Compound, Space group, System, Functional, Result
Zr (zirconium), P63/mmc, "nickel diffusion via vacancies, substituting for Zr, as a complex with a vacant Zr site", r2SCAN, local magnetic moment on Ni in the most stable configuration 0.07 μ_B; ΔV_rel (ground state) -23.1 Å3; shortest Ni-Zr distance in the lowest-energy state 2.73 angstrom
Ti2N (dititanium nitride), P42/mnm, Ni_{Ti} center, r2SCAN, "Ni site moment, m(Ni) 0.0 μ_B; relaxation volume ΔV_rel -3.5 Å3; minimum Ni-N distance 1.98 angstrom"